We ran r²SCAN+D3(BJ)-ATM on the wolframite-type gallium orthoniobate(010) surface (16.7 Å slab) and found that its electron affinity χ is 4.38 eV. When the BaCaAu2As2(11-20) surface in P-3m1 (8.9 Å slab) is calculated with DFT (r2SCAN), the electron affinity χ is 3.33 eV. We ran DFT (PBEsol) on the (001) surface of TaIrO4 in C2/m (12.7 Å film) and found that its electron affinity χ is 4.07 eV. We ran mBEEF on a (10-10) film of Na3Ba3AsSb2 (about 7 Å thick (on the ordered crystal's own axes), with Ca for the outermost Ba) and found that its electron affinity χ is 3.36 eV. We ran hybrid DFT (HSE06) on the BaSrAgBi(110) surface in F-43m (8.6 Å slab) and found that its electron affinity χ is 2.82 eV. We ran DFT (PBEsol) on a nanosheet of Hf4ZrSe8Te2 and found that its electron affinity χ is 5.01 eV. We ran r²SCAN+D4 on the Cs2TeO2F4(010) surface in C2/m (12.5 Å slab) and found that its electron affinity χ is 2.38 eV. We ran DFT (r2SCAN) on the Ca6SeTe5(010) surface in C2/m (6.6 Å slab) and found that its electron affinity χ is 2.83 eV. When the Mg8SiSn3(111) surface in Pm-3m (11.5 Å slab) is calculated with DFT (PBEsol), the electron affinity χ is 3.16 eV. We ran DFT (r2SCAN) on the Pb2SSe(110) surface in I4_1/amd (8.5 Å slab) and found that its electron affinity χ is 3.26 eV. When the MgCd2STe2(11-20) surface in P3m1 (11.0 Å slab) is calculated with SG4, the electron affinity χ is 3.90 eV. When the (11-20) surface of Cd2ZnSSe2 in P3m1 (4.1 Å film) is calculated with r²SCAN+D4, the electron affinity χ is 3.58 eV. When the Ag2Cu3F8(110) surface in C2/m (5.1 Å slab) is calculated with hybrid DFT (HSE06), the electron affinity χ is 4.01 eV. We ran hybrid DFT (HSE06) on the (001) face of thallium metaperiodate (TlIO4) in I4_1/a (12.6 Å slab) and found that its electron affinity χ is 4.46 eV. When the K2CaSn2S4(100) surface in C2/m (6.5 Å slab) is calculated with DFT (r2SCAN), the electron affinity χ is 2.28 eV. When a nanosheet of CuC4N2H4Cl2 is calculated with r²SCAN+rVV10, the electron affinity χ is 4.61 eV. When a nanosheet of Hf3TiS4Se4 is calculated with DFT (PBEsol), the electron affinity χ is 5.41 eV. We ran PBEsol+D3(BJ) on a nanosheet of digallium pentatelluride (Ga2Te5) in C2/m (2L) and found that its electron affinity χ is 3.94 eV. When the BiSF(11-20) surface in P6_3mc (4.0 Å slab) is calculated with HISS, the electron affinity χ is 2.97 eV. When the (010) surface of PbSnSSe in Cm (10.6 Å film) is calculated with DFT (r2SCAN), the electron affinity χ is 3.95 eV. When a (010) film of Mg5CdS6 (about 11 Å thick ({110} on the underlying cubic axes)) is calculated with hybrid DFT (HSE06), the electron affinity χ is 3.08 eV. We ran HSEsol on the Mg4SeTe3(11-20) surface in R3m (6.7 Å slab) and found that its electron affinity χ is 3.13 eV. When Zn substituting for Co in a sheet of CoAlCl6 (1 in 4) is calculated with hybrid DFT (HSE06) (remark: doubtful), the electron affinity χ is 8.32 eV. We ran rev-vdW-DF2 on a nanosheet of bismuth selenide bromide (BiSeBr) in P6_3mc (3L) (remark: doubtful) and found that its electron affinity χ is 5.79 eV. When the Mg8LaSb6(11-20) surface in R-3 (8.1 Å slab) is calculated with DFT (PBEsol), the electron affinity χ is 3.98 eV. We ran DFT-LDA on a nanosheet of Sb6S2Se2Te5 in C2/m (2L) and found that its electron affinity χ is 4.78 eV. We ran hybrid DFT (HSE06) on the (010) surface of CdHg4ZnS6 in Cm (18.4 Å film) and found that its electron affinity χ is 4.90 eV. When the MgCdTe2(100) surface in Pmn2_1 (11.4 Å slab) is calculated with DFT (r2SCAN), the electron affinity χ is 3.36 eV. We ran DFT (r2SCAN) on the (001) face of ferrous dititanate (FeTi2O5) in Cmcm (10.0 Å slab) and found that its electron affinity χ is 3.45 eV. When the InGaNSb(100) surface in Pmn2_1 (9.6 Å slab) is calculated with HISS (remark: doubtful: this k-mesh is coarse for a metal), the electron affinity χ is 4.04 eV. When the CuBiO3(001) surface in P2_1/c (16.7 Å slab) is calculated with DFT (PBEsol), the electron affinity χ is 4.95 eV. We ran SCAN on a neutral Te vacancy in a sheet of InTe (36-atom cell) and found that its electron affinity χ is 4.67 eV.